Calculated properties

PBEsol predicts that 211 MAX phase AlNb2C (at a pressure of 6 GPa) has an intrinsic resistivity at 300 K of 14 μΩ cm. When AlNb2C (P63/mmc) at ambient pressure is measured, the resistivity is 29 μΩ cm (300 K).
PBEsol gives LiAg3Cl4 (lithium silver chloride) (space group Pm-3m, #221) a polycrystalline longitudinal sound velocity of 3.626 km s⁻¹, a transverse acoustic velocity vT in polycrystalline form of 1.435 km s⁻¹ and a Debye temperature ΘD from the average sound velocity of 179.2 K.
PBEsol gives Zn2SeTe (space group P-4m2, #115) an electron effective mass m* of 0.09 m0.
AM05 gives half-Heusler NiScSb a computed smallest direct gap of 1.293 eV.
PET-MAD-S 1.6 (machine-learned potential) predicts that TiSnC2 (titanium tin carbide) (space group P-4m2, #115) has an atomic volume of 15 A^3/atom.
PBE predicts that 3C-silicon carbide (space group F-43m, #216) (+2% uniaxial strain parallel to [110]) has a harmonic mean of the directional hole effective masses of 0.492 m0. Measurements on unstrained SiC (3C, F-43m) find a hole mass of 0.45 m_e.
PBEsol predicts that WC-type tungsten mononitride has a theoretical density of 16.33 g/cm^3, a nearest-neighbor distance averaged over all atoms of 2.182 Å, a cell parameter a of 2.841 Å, a length of lattice vector c of 2.877 Å and a ⟨d⟩ from the W site to its 6 NNs of 2.182 Å. As measured, it has a density of 15940 kg/m³ (hexagonal) and a = 2.9 Å (hP2).
PBEsol gives BeHgS2 (beryllium mercury sulfide) (space group P3m1, #156) a bulk elastic modulus of 70 GPa.
PET-OMAD-S (machine-learned potential) gives TaAl2B6 (space group R-3m) a Debye temperature ΘD from the average sound velocity of 753.4 K.
spline MEAM (force field) predicts that bcc tantalum ((001) plane strained biaxially by +0.5%) has a strain energy of 0.759 meV per atom and a half-trace of the in-plane stress tensor (compression negative) of 1.304 GPa.
PBE predicts that Al2PAs (space group P-4m2, #115) ((001) plane strained biaxially by +1%) has an atomic volume of 22 A^3/atom.
PBEsol predicts that Ba3Li intermetallic (space group Fm-3m, #225) has a heat of formation of 0.1 eV/atom.